DFT results

With PET-OMat-S (machine-learned potential), we obtain for a neutral Ru monovacancy (VRu) in tetragonal Nb₇Ru (I4/mmm) (32-atom cell, Nb-rich) a formation energy E_f of 2.9 eV.
Calculations on a neutral In monovacancy (VIn) (site 1 of 2) in rhombohedral ordered In₀.₆Al₀.₄N (R3̄m) (40-atom cell, from the pure elements) with LDA (remark: doubtful: it includes the strain energy of another functional's geometry) yield a formation energy E_f of 4.3 eV.
Calculations on a neutral Pd monovacancy (VPd) in L12 Pd₃Y (32-atom cell, Pd-rich) with MACE-MPA-0 (machine-learned potential) yield a formation energy E_f of 1.6 eV.
With PET-OMat-S (machine-learned potential), we obtain for a neutral Sr monovacancy (VSr) (11-fold site) in tetragonal SbSn₄Sr₃ (I4/mcm) (32-atom cell, from the pure elements) a formation energy E_f of 2.8 eV.